Computed values

| crystal | space group | case | functional | remark | result |
|---|---|---|---|---|---|
| trigonal ScK2CsP2O8 | P-3m1 | -2.4% strain applied along the [11-20] axis | DFT-r2SCAN | - | E_strained − E_unstrained 3.593 meV atom⁻¹; uniaxial tensile stress (negative in compression) -3.212 GPa |
| B4 magnesium selenide | - | +1.5% strain along the [11-20] axis, no transverse cell relaxation | DFT-PBEsol | - | E_strained − E_unstrained 1.199 meV atom⁻¹; uniaxial tensile stress (negative in compression) 1.010 GPa |
| tetragonal Al2SiS | I-42d | +2% strain along the [100] axis, no transverse cell relaxation | DFT-r2SCAN | - | E_strained − E_unstrained 2.711 meV atom⁻¹; uniaxial tensile stress (negative in compression) 2.048 GPa |
| cubic aluminum phosphide | - | -2.4% biaxial (111) strain at constant perpendicular cell length | GFN1-xTB (tight binding) | - | E_strained − E_unstrained 14.13 meV atom⁻¹; ⟨σ∥⟩ (tension positive) -4.691 GPa |
| tetragonal NbTlNa2O4 | I-42m | under biaxial strain of -2% in the (001) plane | GAM | - | E_strained − E_unstrained 1.594 meV atom⁻¹; ⟨σ∥⟩ (tension positive) -0.731 GPa |
| orthorhombic ordered Mg0.25Cd0.75Te | Pmm2 | +3.6% shear, axes [001] and [010] | DFT-r2SCAN | - | E_strained − E_unstrained 2.752 meV atom⁻¹; shearing stress (τ) 0.702 GPa |
| tetragonal V2LuYSe8 | I-4 | under biaxial strain of -0.75% in the (001) plane | DFT-PBEsol | - | E_strained − E_unstrained 0.799 meV atom⁻¹; ⟨σ∥⟩ (tension positive) -0.716 GPa |
| trigonal Ba3P2O2Se6 | P-3m1 | under biaxial strain of -0.75% in the (0001) plane | DFT-PBEsol | - | E_strained − E_unstrained 0.514 meV atom⁻¹; ⟨σ∥⟩ (tension positive) -0.420 GPa |
| monoclinic In2SrI4 | C2/m | under biaxial strain of -0.8% in the (010) plane | rVV10 | - | E_strained − E_unstrained 0.368 meV atom⁻¹; ⟨σ∥⟩ (tension positive) -0.179 GPa |
| InSn | P4/mmm | +2% uniaxial strain along [100], other dimensions held | DFT-PBEsol | doubtful | E_strained − E_unstrained 2.816 meV atom⁻¹ |
| BeZn3Te4 | P-43m | +1.5% biaxial strain in the (111) plane | PBEsol+D3(BJ) | - | E_strained − E_unstrained 4.213 meV atom⁻¹; ⟨σ∥⟩ (tension positive) 1.726 GPa |
| Mg2Pb2SnS5 | R3m | +2.4% uniaxial strain along [0001], other dimensions held | DFT-PBEsol | - | E_strained − E_unstrained 4.201 meV atom⁻¹; uniaxial tensile stress (negative in compression) 2.523 GPa |
| monoclinic ordered CdSnAs0.5Sb1.5 | C2 | -1.5% strain applied along the [100] axis | DFT-r2SCAN | - | E_strained − E_unstrained 1.131 meV atom⁻¹; uniaxial tensile stress (negative in compression) -0.723 GPa |
| monoclinic AlLaSeS | Pm | under biaxial strain of -0.8% in the (001) plane | DFT-r2SCAN | - | E_strained − E_unstrained 1.158 meV atom⁻¹; ⟨σ∥⟩ (tension positive) -0.991 GPa |
| orthorhombic Sn2CuAu2Ni | Immm | +0.75% strain applied along the [001] axis | PET-OMat-S (machine-learned potential) | - | E_strained − E_unstrained 0.318 meV atom⁻¹; uniaxial tensile stress (negative in compression) 0.726 GPa |
| orthorhombic Pt2CsFr3H4 | Amm2 | +3% biaxial (100) strain at constant perpendicular cell length | r²SCAN+SOC | - | E_strained − E_unstrained 5.022 meV atom⁻¹; ⟨σ∥⟩ (tension positive) 0.883 GPa |
| zinc-blende BeSe | F-43m | +1.5% shear strain between [001] and [110] | PET-OMat-S (machine-learned potential) | - | E_strained − E_unstrained 0.774 meV atom⁻¹; shearing stress (τ) 0.974 GPa |
| alpha-diplatinum silicide | - | +2% strain along the [001] axis, no transverse cell relaxation | MACE-MPA-0 (machine-learned potential) | doubtful | E_strained − E_unstrained 4.340 meV atom⁻¹; uniaxial tensile stress (negative in compression) 4.220 GPa |
| CdHgZn2Te4 | Cm | +1% uniaxial strain along [100] | Stillinger-Weber (force field) | - | E_strained − E_unstrained 0.545 meV atom⁻¹; uniaxial tensile stress (negative in compression) 0.572 GPa |
| tetragonal GeSi2 | I41/amd | +2% strain along the [100] axis, no transverse cell relaxation | GFN1-xTB (tight binding) | - | E_strained − E_unstrained 3.823 meV atom⁻¹; uniaxial tensile stress (negative in compression) 2.601 GPa |
| tetragonal AlIr2ZrY | I-4m2 | -2.4% strain applied along the [001] axis | r²SCAN+SOC | doubtful | E_strained − E_unstrained 4.903 meV atom⁻¹ |
| Ge2Si | I41/amd | +1% biaxial strain in the (110) plane | GFN1-xTB (tight binding) | - | E_strained − E_unstrained 1.591 meV atom⁻¹; ⟨σ∥⟩ (tension positive) 1.061 GPa |
| rhombohedral AlInMgO4 | R3m | +3% strain applied along the [0001] axis | DFT-r2SCAN | - | E_strained − E_unstrained 6.256 meV atom⁻¹; uniaxial tensile stress (negative in compression) 6.206 GPa |
| hexagonal Zr2N2Se | P63/mmc | under biaxial strain of +0.5% in the (0001) plane | DFT-PBEsol | - | E_strained − E_unstrained 0.768 meV atom⁻¹; ⟨σ∥⟩ (tension positive) 1.631 GPa |